Simulation summary

r2SCAN predicts that tetragonal (P42/nmc) ZrO2 with Sc on 6.25% of the cation sites and compensating vacancies on 1.56% of the O sites (clamped to the polar phase's (111) plane at +1% biaxial strain, in its own lowest orientation, one quasi-random Zr30Sc2O63 cell) (remark: the same calculation in r2SCAN+rVV10 missed its lab check) has an energy relative to the polar Pca21 film of 15.7 meV per formula unit.
r2SCAN+rVV10 gives antipolar orthorhombic (Pbca) ZrO2 with Si on 6.25% of the cation sites (clamped to the polar phase's (111) plane at -1% biaxial strain, in its own lowest orientation, one quasi-random Zr30Si2O64 cell) (remark: not checked against measurements) an energy relative to the polar Pca21 film of 15.7 meV per formula unit.
LDA predicts that monoclinic (P21/c) Hf0.5Zr0.5O2 (clamped to the polar phase's (111) plane at +3% biaxial strain, in its own lowest orientation, one quasi-random Hf16Zr16O64 cell) (remark: not checked against measurements) has an energy relative to the polar Pca21 film of -54.3 meV per formula unit.
r2SCAN+rVV10 predicts that P21/c Hf0.5Zr0.5O2 with 6.25% of the cations replaced by Ce (epitaxially strained to the (111) plane of the polar phase at +1% biaxial strain, in its own lowest-energy orientation, single Hf15Zr15Ce2O64 SQS) (remark: not checked against measurements) has an energy relative to the polar Pca21 film of 30.2 meV per formula unit.
PBEsol gives Ge-doped polar orthorhombic ZrO2 (Pca2₁) with Ge on 6.25% of cation sites (epitaxially strained to the (111) plane of the polar phase at -1% biaxial strain, in its own lowest-energy orientation, single Zr30Ge2O64 SQS) (remark: not checked against measurements) an energy relative to the polar Pca21 film of -0.1 meV per formula unit.
PBEsol predicts that antipolar orthorhombic (Pbca) HfO2 with Ti on 6.25% of the cation sites (clamped to the polar phase's (001) plane at -1% biaxial strain, in its own lowest orientation, one quasi-random Hf30Ti2O64 cell) (remark: not checked against measurements) has an energy relative to the polar Pca21 film of -20.4 meV per formula unit.
r2SCAN+rVV10 predicts that t-phase Hf0.5Zr0.5O2 (P42/nmc) with 6.25% Al (cation-site basis) and 1.56% compensating O vacancies (O-site basis) (epitaxially strained to the (111) plane of the polar phase at 0% biaxial strain, in its own lowest-energy orientation, single Hf15Zr15Al2O63 SQS) (remark: this method missed its lab check; the tetragonal cell is distorted, and is tetragonal only on average) has an energy relative to the polar Pca21 film of 15.8 meV per formula unit.
r2SCAN+rVV10 predicts that the polar Pca2₁ phase of ZrO2 with 3.12 cat.% Ca and compensating vacancies on 1.56% of O sites (epitaxially strained to the (111) plane of the polar phase at +1% biaxial strain, in its own lowest-energy orientation, single Zr31CaO63 SQS) (remark: not checked against measurements) has an energy relative to the polar Pca21 film of 0.0 meV per formula unit.
HSE06 on r2SCAN+rVV10 geometries gives the polar Pca2₁ phase of ZrO2 with 3.12 cat.% Ba and compensating vacancies on 1.56% of O sites (epitaxially strained to the (001) plane of the polar phase at +2% biaxial strain, in its own lowest-energy orientation, single Zr31BaO63 SQS) (remark: not checked against measurements) an energy relative to the polar Pca21 film of -15.1 meV per formula unit.
PBEsol predicts that P21/c Hf0.5Zr0.5O2 with 6.25% of the cations replaced by La, charge-balanced by O vacancies at 1.56% site concentration (epitaxially strained to the (001) plane of the polar phase at +2% biaxial strain, in its own lowest-energy orientation, single Hf15Zr15La2O63 SQS) (remark: not checked against measurements) has an energy relative to the polar Pca21 film of -53.6 meV per formula unit.
r2SCAN predicts that ferroelectric Pca21-phase HfO2 with uncompensated V_O (1.56% of O sites) (constrained to polar-phase (001) (ε_biaxial = +2%), own most stable orientation, Hf32O63 per cell) (remark: not checked against measurements) has an energy relative to the polar Pca21 film of -11.4 meV per formula unit.
LDA gives Si-doped polar orthorhombic HfO2 (Pca2₁) with Si on 6.25% of cation sites (epitaxially strained to the (001) plane of the polar phase at 0% biaxial strain, in its own lowest-energy orientation, single Hf30Si2O64 SQS) (remark: not checked against measurements) an energy relative to the polar Pca21 film of 0.0 meV per formula unit.
LDA predicts that tetragonal P42/nmc Hf0.5Zr0.5O2 with Ti substituting 6.25% of the cations (epitaxially strained to the (111) plane of the polar phase at 0% biaxial strain, in its own lowest-energy orientation, single Hf15Zr15Ti2O64 SQS) (remark: the same calculation in r2SCAN+rVV10 missed its lab check) has an energy relative to the polar Pca21 film of 33.7 meV per formula unit.
r2SCAN gives antipolar orthorhombic (Pbca) ZrO2 with Ti on 6.25% of the cation sites (clamped to the polar phase's (001) plane at +2% biaxial strain, in its own lowest orientation, one quasi-random Zr30Ti2O64 cell) (remark: not checked against measurements) an energy relative to the polar Pca21 film of 4.4 meV per formula unit.
r2SCAN predicts that the polar Pca2₁ phase of HfO2 with 3.12 cat.% Sr and compensating vacancies on 1.56% of O sites (epitaxially strained to the (111) plane of the polar phase at +2% biaxial strain, in its own lowest-energy orientation, single Hf31SrO63 SQS) (remark: not checked against measurements) has an energy relative to the polar Pca21 film of 0.0 meV per formula unit.
r2SCAN gives non-polar orthorhombic (Pbcn) HfO2 with Ce on 6.25% of the cation sites (clamped to the polar phase's (001) plane at -3% biaxial strain, in its own lowest orientation, one quasi-random Hf30Ce2O64 cell) (remark: not checked against measurements) an energy relative to the polar Pca21 film of -44.4 meV per formula unit.